Calculated properties

crystal	symmetry	theory	computed energy band gap [eV]
TaMoO4	Cmmm	DFT-HSE06	0.00